Computed values

crystal & system & functional & shortest bond from adsorbate Rh to surface Rh [Å] \\
\hline
atomic Rh adsorbed on Rh(111) precovered with 9.9 AlF per nm² & 1.01 nm² of surface per periodic cell & rev-vdW-DF2 & 2.62 \\